DFT (PBEsol) predicts that 4H-Au (remark: doubtful) has a mean Fermi velocity of 13.01 10⁵ m/s.
DFT (PBE) predicts that SnGaCo₂ [No. 123] (under 3 GPa pressure) has a mean Fermi velocity of 4.772 10⁵ m/s and a largest spin moment on one atom of 0.715 μB.
MS2 gives Pt2Mo-type VNi2 [Immm] (-1% biaxial strain in the (100) plane) a mean Fermi velocity of 3.411 10⁵ m/s.
RPBE predicts that hcp Mg [P63/mmc] (at 1.5 GPa) (remark: doubtful) has a mean Fermi velocity of 9.082 10⁵ m/s.
WC predicts that Cu3Au-type Pt₃Ti ((110) biaxial strain, ε = -0.5%) has a mean Fermi velocity of 2.788 10⁵ m/s.
r2SCAN meta-GGA predicts that 4H-Ag (remark: doubtful) has a mean Fermi velocity of 14.15 10⁵ m/s.
DFT (PBE) gives AuCuO₂ [No. 166] (under 8 GPa pressure) a mean Fermi velocity of 2.875 10⁵ m/s, a spin polarisation near the Fermi level of 9.30 % and a largest spin moment on one atom of 0.570 μB.
PBE+SOC gives MgGePBi [R3m] (-1.6% uniaxial strain along [1-100]) a mean Fermi velocity of 6.955 10⁵ m/s.
DFT-LDA gives hcp Al [P63/mmc] (remark: doubtful) a mean Fermi velocity of 14.63 10⁵ m/s.
AM05 predicts that AuNiSeTe [R3m] (at 12 GPa) has a mean Fermi velocity of 6.642 10⁵ m/s.
DFT (PBEsol) predicts that AuZr [No. 221] (lattice parameters set to TiAu values) has a mean Fermi velocity of 4.708 10⁵ m/s.
DFT (PBE) gives ZrN [No. 187] (remark: doubtful) a mean Fermi velocity of 3.079 10⁵ m/s.